Calculated properties

Crystal & Space group & System & Theory & Theoretical bandgap [eV] \\
\hline
tetragonal Nb3Au2 & I4/mmm, No. 139 & (110) face, d_slab = 4.8 Å & DFT-PBEsol & 0.00 \\
orthorhombic BaMgAuGa2 & Imm2, No. 44 & (100) face, d_slab = 11.1 Å & DFT (LDA) & 0.00 \\